First-principles data

LDA predicts that a coherent rutile TiO$_2$/HfO$_2$ multilayer with periodic (101) stacking (1/3 periodicity in cation planes, stress-free cell of Pc symmetry, with a, b and c following the ideal rutile axes) (remark: not checked against measurements; undoped rutile TiO2 comes out much too soft) has a mean polar displacement of Ti along a of 0.127 Å, a mean polar displacement of Ti along b of 0.000 Å and a mean polar displacement of Ti along c of 0.063 Å.
LAK on r2SCAN geometries gives a Ga atom (neighbours O at 1.81, 1.86, 1.86 and 1.88 Å; nearest metal Ga at 3.00 Å; 4.4 Å from the defect) at an O vacancy (charge +1; the missing O was bonded to 2 Ga and 1 Zn; nearest metals Ga at 1.7 Å, Ga at 2.5 Å, Zn at 2.6 Å, Ga at 2.9 Å and Ga at 3.5 Å) in a-InGaZnO (In:Ga:Zn = 1:4:1) (remark: a learned potential made the glass; it may ionize in a larger cell; this form is never the stable one in HSE06) a net s spin on the atom (in its PAW sphere) of 0.010 electrons, a net p spin on the atom (in its PAW sphere) of 0.007 electrons and a net d spin on the atom (in its PAW sphere) of 0.001 electrons.
PBEsol gives the polar Pca2₁ phase of HfO$_2$ with 12.5 cat.% Y and 6.25 cat.% W (zero external stress, one special quasi-random Hf$_{26}$Y$_4$W$_2$O$_{64}$ cell, domain-wall-free switching with interchange of the spacer and polar layers) (remark: not checked against measurements; another path to the same state is lower) a switching barrier of 67.9 meV per formula unit.
PBEsol ΔSCF on r2SCAN geometries gives a Nb–Sr defect pair ($\mathrm{Nb_{Hf}}$–$\mathrm{Sr_{Hf}}$) in monoclinic hafnium oxide in #14 (charge -1, atom: Nb with 7 O at 1.87 to 2.29 Å, part of the defect) (remark: such values missed their lab check, which had only other elements) a core-level Nb 3d binding-energy shift (relative to Nb on Hf's site at charge +1) of -0.63 eV.
r2SCAN+rVV10 gives the etch step (*Si)2SiBr2 + HCl(g) → (*Si)SiBr2Cl + *SiH (HCl breaking the Si-Si back bond; once the site has reacted with 1 Br2) on Br-terminated Si(100)-(2×1) (one Br per dimer atom) (1.18 nm² surface cell) (remark: includes the strain of a crowded layer; one ligand starts as a bridge to another atom) a zero-point correction to the activation barrier (from the adsorbed state) of -0.07 eV, a zero-point correction to the transition-state energy (relative to the separated reactants) of -0.03 eV, a zero-point correction to the adsorption energy before reaction of 0.03 eV and a zero-point correction to the reaction energy (from the separated reactants to the product) of 0.08 eV.
RPBE//rev-vdW-DF2 predicts that Ru(cod)(CO)3 adsorbed on Ru(0001) precovered with 7.5 CO per nm² (1.59 nm² cell, cod: 1,5-cyclooctadiene) (remark: the same calculation in rev-vdW-DF2 missed its lab check on clean surfaces; a ligand is bound by another atom than usual) has an adsorption energy (negative if bound) of 0.88 eV and a change in adsorption energy from the clean surface (positive if weaker) of 2.21 eV.
r2SCAN+rVV10 predicts that a parallel-plate capacitor of wurtzite-type AlN(0001) with both Pt(111) plates grounded (8 cation planes thick, fcc Pt strained to fit the film, abrupt single-domain model, with 1 N added for each outermost cation at its top interface, polarized away from the top interface, at the interface that the polarization points away from) (remark: not checked against measurements; an electrode reconstructed) has a distance from the film's outermost cations to the electrode's first plane of 5.48 Å, a buckling of the electrode's first plane of 0.17 Å, a Bader charge of the nearer half of the electrode of 2.58 e/nm², a mean Bader charge of the film's outermost N of -1.02 e and a greatest height of the film's N beyond its outermost cations of 4.29 Å.
HSE06 gives a C–Sr defect pair ($\mathrm{C_{O}}$–$\mathrm{Sr_{Zr}}$) in baddeleyite (zirconia) (minimum-energy configuration at every charge state) (remark: a charge isn't stable at this strain; not checked against measurements) a change in formation energy at +2% biaxial strain in the (001) plane (charge 0) of -298 meV.
harmonic transition-state theory on rev-vdW-DF2 predicts that the reaction Mo(CH2CHCH2)Cp(CO)2* → Mo(CH2CHCH2)(CO)2* + (Cp)* on Mo(321) precovered with 10.8 O per nm² (1.67 nm² cell) (remark: this method missed its lab check on clean surfaces' barriers; the barrier may be far too high, as the path may not begin at the reactant's lowest pose; the layer rearranges into a higher form than its reference, and a lower one may exist; the path may rise further; any barrier to entering the layer is left out; only an estimate, as no saddle converged; may be too fast, as any rise to the separated fragments isn't counted) has a log10 of the reaction probability per collision from the gas (300 °C, if the layer doesn't block it) of -10.6.
rev-vdW-DF2//r2SCAN+rVV10 gives the reaction Zr(C2H5)2* + 2 F* → Zr vacancy + ZrF2(C2H5)2(g) at a top Zr atom (originally bonded to 6 F) on amorphous-state ZrF$_4$ (1.39 nm² surface cell) (remark: not checked against measurements; one site of one small amorphous model) a desorption energy of the etch product of 2.51 eV.
G0W0@ωB97X-D3(BJ)//ωB97X-D3(BJ) gives gaseous SnHEt (name: ethylhydridotin) a binding energy of occupied level 1 (counted from the highest, with levels of like energy grouped) of 8.3 eV.
r2SCAN gives the (111) surface of BN in F-43m (18.8 Å slab, relaxed in the 1×1 cell, cut between atomic planes 1.56 Å apart, with B outermost on one side and N on the other, on the side cut with B outermost, for the outermost B atom) (remark: may depend on the slab's thickness; the slab has begun to turn into another phase) an outward displacement from the bulk site of -0.09 Å, a lateral displacement from the bulk site of 0.00 Å, a Bader charge of 1.81 e, a shortest B-N distance of 1.517 Å and an atomic magnetic moment of 0.37 μB.